DFT results

DFT (PBE) gives Zr2CAl MAX phase (10-10) (11.4 Å film) (remark: doubtful: it includes the strain energy of another functional's geometry) a γ_surf of 2.30 J/m2. PBE0@PBE predicts that the (100) surface of In2GaP2As (space group Imm2) (8.2 Å film) has a theoretical minimum direct band gap of 2.560 eV. DFT (PBEsol) predicts that substitutional carbon on the nitrogen site (C_N) (site 1 of 2) in orthorhombic GaSc2N3 (space group Immm, no. 71) (1 in 15) has an a of 3.123 Å, a lattice parameter b of 4.496 Å, a lattice constant c of 9.208 Å, a ⟨dNN⟩ (dopant site, 6-fold coordination) of 2.219 Å and a volumetric strain based on volume per atom of 0.908 %. DFT (PBE) predicts that neutral gallium on the aluminum site (Ga_Al) (site 1 of 3) in rhombohedral ordered Ga0.5Al1.5O3 (space group R3, no. 146) (40-atom cell) has an average outward displacement of the defect's nearest neighbors of 0.058 Å and a largest host-atom relaxation distance of 0.074 Å. WC predicts that monoclinic InAlSc4N6 (space group C2, no. 5) has a theoretical band gap of 1.02 eV. DFT-LDA predicts that a neutral vacancy on the germanium sublattice (V_Ge) (site 4 of 5) in rhombohedral ordered Sn0.375Ge0.625 (space group R3m, no. 160) (32-atom cell, Ge-rich) (remark: doubtful: it includes the strain energy of another functional's geometry) has a defect formation energy of 1.89 eV. LAK gives a neutral vacancy on the oxygen sublattice (V_O) in rock-salt SrO (32-atom cell) a theoretical width of the largest electronic gap close to EF of 2.904 eV and a theoretical energy of the lowest unoccupied state relative to the highest occupied state of 0.418 eV. Experiment gives undoped SrO (Fm-3m) a band gap of 5.7 eV. HSE06 hybrid DFT gives a film with its surfaces parallel to the (100) planes of ordered Zr0.5Ti0.5O2 (about 10 Å thick, with Se for the outermost O) an ionization potential of 7.72 eV. DFT (PBE) predicts that L12 Ni3Pd (space group Pm-3m) has a bulk modulus B of 184 GPa. DFT (PBEsol) gives MnP-type PdGe a density of states within about 0.4 eV of the Fermi energy of 0.300 states/eV per atom. r2SCAN+D3(BJ)-ATM predicts that monoclinic Zn3Mg4O7 (100) (space group C2/m, no. 12) (9.5 Å film) has a conduction band minimum below the vacuum level of 2.26 eV. DFT (PBE) gives orthorhombic Cu4ZnCaO6 (space group Pmm2, no. 25) a mean bond length at the Zn site for 6-fold coordination of 2.212 Å.